DFT results

## diamond cubic silicon in Fd-3m, cubic, complex of substitutional Zn and Na at an interstitial site (Zn_Si–Na_i), charge 0, spin 1/2, about Cs symmetry, nucleus: Na with 1 Zn at 2.50 Å and 9 Si at 2.54 to 2.83 Å, part of the defect, 2.77 Å from the atom with the most spin
PBEsol on HSE06 geometries results
remark: probably depends on the cell's size
²³Na quadrupolar coupling constant C_Q: -1.37 MHz
spin-up minus spin-down electron count in the atom's Voronoi cell: 0.014 electrons